## HfZrSn$_{2}$Se$_{8}$ (No. 2)
revTPSS results
remark: doubtful: it includes the strain energy of another functional's geometry
E$_{mix}$ (ref. ZrSnSe$_{4}$ and HfSnSe$_{4}$, both C2/m): 0.192 meV/atom